Calculated properties

At the LDA level, AuIn3 (C2/m) (-2.25% biaxial strain in the (001) plane) shows a calculated bandgap of 0.00 eV.